DFT results

Bi2Sc6N3S2 [P-3m1], (0001) surface; r2SCAN; E_vac − E_F 4.43 eV
BaIrAs2 [P21/m], (100) surface; r2SCAN; E_vac − E_F 3.34 eV
Ta2C [Pbcn], (101) surface; r2SCAN; E_vac − E_F 3.85 eV
Sm2IrB3 [P6/mmm], (10-11) surface; r2SCAN; E_vac − E_F 2.77 eV